Simulation summary

## YbSrH2Cl2 (space group P4mm)
DFT-r2SCAN results
nearest-neighbour Yb–H distance: 2.35 Å
nearest-neighbour Sr–H distance: 2.45 Å
nearest-neighbour Yb–Cl distance: 2.96 Å
nearest-neighbour Sr–Cl distance: 3.00 Å

## EuCaSe2 (space group R-3m)
r2SCAN+rVV10 results
ΔEf: -2.33 eV/atom

## InTaNi2 (space group Fm-3m)
DFT-r2SCAN results
ΔEf: -0.20 eV/atom

## Mn8MgSi10O30 (space group P1)
r2SCAN+U results
effective density of states in the valence band at 300 K: 2.3e+20 cm⁻³
VB1–VB2 splitting in the spin channel of the VBM: 0.35 eV
energy separation between the spin-up and spin-down valence-band maxima: 0.62 eV

## MgPuI6 (space group P-31m)
r2SCAN+rVV10 shifted to the HSE06 gap results
ordinary-ray index of refraction at a wavelength of 589 nm: 2.27
RI at 589 nm (along c): 2.34

## SnNiNd (space group Pnma)
DFT-r2SCAN results
real part of the dielectric function at 633 nm: 2.6
imaginary part of the relative permittivity at 633 nm: 15

## BeLiKCl4 (space group P2_1/m)
r2SCAN shifted to the HSE06 gap results
static refractive index n(0): 1.64
high-frequency dielectric constant: 2.67
n at 589 nm: 1.65
Δn (long-wavelength limit): 0.009
optical birefringence at 589 nm: 0.009
Abbe number: 53

## CeLiNaSe3 (space group P2_1/m)
r2SCAN+rVV10 results
electron effective mass along b: 33 mₑ

## SnInTi6 (space group Amm2)
DFT-r2SCAN results
Fermi-level DOS including spin-orbit effects: 0.88 per eV per atom

## LaCuBi2 (space group P4/nmm)
r2SCAN+rVV10 results
average atomic basin volume of lanthanum from Bader analysis: 23.3 Å3
average atomic basin volume of copper from Bader analysis: 16.0 Å3
average atomic basin volume of bismuth from Bader analysis: 33.1 Å3

## Sn2CaSrP2 (space group P4mm)
r2SCAN+rVV10 results
remark: metallic, and in good metals electrons carry most of the heat
K/μ: 1.72
longitudinal wave speed cL: 4.50 km/s
transverse acoustic velocity: 2.57 km/s
Debye sound velocity vD: 2.86 km/s
Debye temperature: 284 K
minimal lattice thermal conductivity (k_min): 0.60 W m⁻¹ K⁻¹

## FeSi2 (iron disilicide) (space group C2/m)
DFT-r2SCAN results
interband ε2 at 3 eV: 21
interband ε2 at 5 eV: 24

## IrRhNi3 (space group P-1)
DFT-r2SCAN results
nearest-neighbour Ni–Ir distance: 2.53 Å
nearest-neighbour Ni–Rh distance: 2.53 Å
Ni–Ni nearest-neighbor distance: 2.54 Å

## GaPdIrMg (space group F-43m)
DFT-r2SCAN results
reflectance at a wavelength of 450 nm: 47 %
reflectance at a wavelength of 550 nm: 53 %
reflectance at a wavelength of 633 nm: 58 %
reflectance at a wavelength of 650 nm: 60 %

## GaSr3Ba (space group C2/m)
DFT-r2SCAN results
average atomic basin volume of barium from Bader analysis: 42.6 Å3
average atomic basin volume of strontium from Bader analysis: 41.5 Å3
average atomic basin volume of gallium from Bader analysis: 63.6 Å3

## PdZrSi (space group Pnma)
DFT-r2SCAN results
interband ε2 at 3 eV: 15
interband ε2 at 5 eV: 8.3

## MnPd6Au2 (space group C2/m)
DFT-r2SCAN results
remark: metallic, and in good metals electrons carry most of the heat
K/μ: 3.15
longitudinal wave speed cL: 4.30 km/s
transverse acoustic velocity: 2.03 km/s
Debye sound velocity vD: 2.28 km/s
Debye temperature: 273 K
minimal lattice thermal conductivity (k_min): 0.75 W m⁻¹ K⁻¹

## AuKTe (space group Pmma)
r2SCAN+rVV10 results
electron density-of-states effective mass: 0.73 mₑ
effective density of states in the conduction band at 300 K: 1.6e+19 cm⁻³
energy offset of the second conduction band from the first: 1.12 eV
effective mass of a hole (m*h): 0.51 mₑ
hole density-of-states effective mass: 0.76 mₑ
effective density of states in the valence band at 300 K: 1.7e+19 cm⁻³

## K3Fe(CN)6 (potassium ferricyanide) (space group P2_1/c)
DFT-r2SCAN results
average atomic basin volume of potassium from Bader analysis: 21.3 Å3
average atomic basin volume of iron from Bader analysis: 7.8 Å3
average atomic basin volume of carbon from Bader analysis: 11.4 Å3
average atomic basin volume of nitrogen from Bader analysis: 24.1 Å3

## MgBaGe (space group P4/nmm)
DFT-r2SCAN results
EFG asymmetry parameter η at the Ge site: 0.00
Ge quadrupolar coupling magnitude: 12.4 MHz
position of the highest-frequency peak in the germanium NQR spectrum: 2.06 MHz

## PmCN2Cl (space group P2_1/m)
DFT-r2SCAN results
mean atomic volume: 15.1 A^3/atom

## LaAsS3 (space group Pna2_1)
DFT-r2SCAN results
EFG tensor eigenvalue Vzz for La: -6.68 ×10²¹ V/m²
EFG asymmetry parameter η at the La site: 0.41
La quadrupolar coupling magnitude: 33.3 MHz
position of the highest-frequency peak in the lanthanum NQR spectrum: 7.01 MHz
EFG tensor eigenvalue Vzz for As: -12.2 ×10²¹ V/m²
EFG asymmetry parameter η at the As site: 0.24

## CrSb2F (space group I4/mmm)
DFT-r2SCAN results
CIELAB lightness L*: 80
CIELAB a* (+ red, − green): 2
color parameter b*: 2
CIELAB chroma: 3

## Ga8IrLa2 (space group P4/mmm)
DFT-r2SCAN results
ΔEf: -0.54 eV/atom

## Th5GaSe4 (space group I4/m)
r2SCAN+rVV10 results
density of states at the Fermi level: 0.59 per eV per atom

## Co2ScSiB (space group I4mm)
DFT-r2SCAN results
EFG tensor eigenvalue Vzz for Sc: -2.28 ×10²¹ V/m²
EFG asymmetry parameter η at the Sc site: 0.00
Sc quadrupolar coupling magnitude: 12.1 MHz
position of the highest-frequency peak in the scandium NQR spectrum: 2.59 MHz
EFG tensor eigenvalue Vzz for Co: -0.44 ×10²¹ V/m²
EFG asymmetry parameter η at the Co site: 0.58

## Sn2AlZnAs4 (space group I-42m)
r2SCAN+rVV10 results
plasma frequency ωp: 3.41 eV
rms Fermi velocity ⟨v_F²⟩^(1/2): 6.00 ×10⁵ m/s
ρ0 × λ: 26.7 ×10⁻¹⁶ Ω m²
lowest Drude plasma frequency: 2.87 eV
max. plasma freq.: 3.65 eV
resistivity–mean free path product along the best axis: 24.0 ×10⁻¹⁶ Ω m²

## CsTiBr3 (space group C2/m)
r2SCAN+U+rVV10 results
Néel temperature: 4.5 K
mean-field transition temperature TMF: 67 K
Curie–Weiss temperature: 63 K
spin wave (SW) bandwidth WSW: 41 meV
fastest spin-wave speed: 0.56 km/s

## Mg2Ir2PdZn5 (space group P4/mbm)
DFT-r2SCAN results
density of states at the Fermi level: 0.39 per eV per atom

## La3IrAu (space group P-1), 193Ir Mössbauer spectrum
DFT-r2SCAN results
δIS (Ir, rel. to Ir metal): 2.97 mm/s

## Nb3Ru4Ge (space group R-3m)
DFT-r2SCAN results
average atomic basin volume of niobium from Bader analysis: 13.1 Å3
average atomic basin volume of ruthenium from Bader analysis: 17.2 Å3
average atomic basin volume of germanium from Bader analysis: 13.4 Å3

## GaFeNb (space group Imma)
DFT-r2SCAN results
plasma frequency ωp: 3.60 eV
rms Fermi velocity ⟨v_F²⟩^(1/2): 3.58 ×10⁵ m/s
ρ0 × λ: 14.8 ×10⁻¹⁶ Ω m²
lowest Drude plasma frequency: 3.49 eV
max. plasma freq.: 3.77 eV
resistivity–mean free path product along the best axis: 13.3 ×10⁻¹⁶ Ω m²